Calculated properties

Calculations on α-NiS [#194] with DFT-r2SCAN yield a DOS within ~0.4 eV of E_F of 0.703 states/eV per atom. Calculations on a neutral O vacancy (4-fold site) in Hf3TiO8 [I-42m] (24-atom cell, from the pure elements) with SCAN (remark: doubtful: it includes the strain energy of another functional's geometry) yield a defect formation enthalpy ΔH_f of 6.09 eV.